individual manganese adatom on the surface of monolayer 1T-PtSe₂ by DFT (PBEsol) (remark: the same calculation in r2SCAN+rVV10 missed its lab check on metal adatoms; the adatom is metastable, as it's lower once it enters or rearranges the surface) -> adatom binding energy relative to the free atom (negative = bound) -2.664 eV
lone Os ad-atom on Hf(0001) by RPBE (remark: the same calculation in r2SCAN+rVV10 missed its lab check on metal adatoms; the slab's magnetism may be an artefact) -> adatom binding energy relative to the free atom (negative = bound) -7.306 eV
single Cu adatom on N-covered Pt(111) (θ_N = 0.25 ML) by RPBE (remark: the same calculation in r2SCAN+rVV10 missed its lab check on metal adatoms; the added element's arrangement is assumed) -> adatom binding energy relative to the free atom (negative = bound) -2.317 eV
lone Co adatom on TiN(111) with a complete NH adlayer where the next N atoms would sit by r²SCAN+rVV10 (remark: this method missed its lab check on metal adatoms; the adatom is metastable, as it's lower once it enters or rearranges the surface; it has partly or wholly broken a bond of the surface; an idealized termination) -> adatom binding energy relative to the free atom (negative = bound) -3.208 eV
lone F ad-atom on Ni(100) by r²SCAN+rVV10 (remark: not checked against measurements) -> adatom binding energy relative to the free atom (negative = bound) -4.509 eV
lone Ir ad-atom on Au(111) by DFT (PBEsol) (remark: the same calculation in r2SCAN+rVV10 missed its lab check on metal adatoms; functionals disagree on its spin) -> adatom binding energy relative to the free atom (negative = bound) -4.395 eV
lone F ad-atom on Mo(100) by DFT (PBEsol) (remark: not checked against measurements) -> adatom binding energy relative to the free atom (negative = bound) -5.781 eV
single Ni adatom on clean TaC(100) by r²SCAN+rVV10 (remark: this method missed its lab check on metal adatoms) -> adatom binding energy relative to the free atom (negative = bound) -3.404 eV
single Co adatom on one layer of pseudomorphic Ir on Rh(111) by DFT (PBEsol) (remark: the same calculation in r2SCAN+rVV10 missed its lab check on metal adatoms; the added element's arrangement is assumed) -> adatom binding energy relative to the free atom (negative = bound) -4.635 eV
single Na adatom on monolayer MoSe₂ by rev-vdW-DF2 (remark: the same calculation in r2SCAN+rVV10 missed its lab check on metal adatoms) -> adatom binding energy relative to the free atom (negative = bound) -0.933 eV
single Cu adatom on the Al(111) surface alloy with 25 at.% Mg in the outermost layer by RPBE (remark: the same calculation in r2SCAN+rVV10 missed its lab check on metal adatoms; the added element's arrangement is assumed) -> adatom binding energy relative to the free atom (negative = bound) -2.534 eV
a single Mn adatom on Cu(110) under 1.5% of biaxial compression by DFT (PBEsol) (remark: the same calculation in r2SCAN+rVV10 missed its lab check on metal adatoms) -> adatom binding energy relative to the free atom (negative = bound) -3.333 eV